DFT results

Calculations on a neutral Sn atom on In's site in clean InN(0001)-(2×2) with In adatoms (1.30 nm² slab cell) with r²SCAN+rVV10 (remark: its electronic state is in doubt; the polar slab has an unscreened field) yield a Bader charge of the Sn atom (in the top atomic layer (a threefold site)) of 1.15 e.